[DFT-r2SCAN] Na₂Cu(SO₄)₂·2H₂O (P2₁/c, #14): incompressibility = 46 GPa
[DFT-r2SCAN] Au₄AgCu (C2/m, #12): incompressibility = 144 GPa
[DFT-r2SCAN] Co₂TiMg (P4/mmm, #123): incompressibility = 106 GPa
[r2SCAN+U] KV(SO4)2 (C2/m): incompressibility = 39 GPa